Calculated properties

| crystal | symmetry | case | functional | remark | result |
|---|---|---|---|---|---|
| rhabdophane-type samarium(III) phosphate | P6422, hexagonal | - | DFT-r2SCAN | signs depend on the cell's orientation | optical-phonon contribution to the Pockels tensor element r41 -0.07 pm/V |
| lanthanum chromium borate (LaCr3(BO3)4) | R32, rhombohedral | - | r²SCAN+U and HSE06 | signs depend on the cell's orientation | e11 0.77 C m⁻²; e14 -0.36 C m⁻² |
| β-Zn2V2O7 | C2/m | electrons | r²SCAN with spin–orbit coupling | - | largest ratio of power factor to scattering time at 300 K 21 ×10¹⁰ W/(m K² s); largest ratio of power factor to scattering time at 600 K 35 ×10¹⁰ W/(m K² s); largest ratio of power factor to scattering time at 900 K 39 ×10¹⁰ W/(m K² s) |
| KEuPS4 | Pnma, orthorhombic | - | r²SCAN+rVV10 | - | minimum phosphorus–sulfur bond distance d_min 2.03 angstrom; minimum europium–sulfur bond distance d_min 2.94 angstrom; minimum potassium–sulfur bond distance d_min 3.32 angstrom |